Calculated properties

When perovskite ScCrO$_3$ is calculated with r²SCAN, the calculated density is 4.85 g cm⁻³, the energy relative to competing phases is 22 meV atom⁻¹ and the cohesive energy E$_c$ is 6.34 eV/atom.
When Li$_7$Mn$_5$As$_6$ in C222, #21 is calculated with r²SCAN, the energy advantage of parallel spin alignment over the best alternative arrangement is -207 meV per magnetic atom.
We ran GGA-PBE on LuTa3B6 in Amm2 and found that its calculated density is 12.39 g cm⁻³, its energy relative to competing phases is -28 meV atom⁻¹, its cohesive energy E$_c$ is 7.38 eV/atom and its density of states at the Fermi level is 0.13 per eV per atom.
We ran GGA-PBE on Li$_7$NS$_2$ in P-3m1, #164 and found that its calculated density is 1.62 g cm⁻³, its energy relative to competing phases is 92 meV atom⁻¹ and its cohesive energy E$_c$ is 3.14 eV/atom.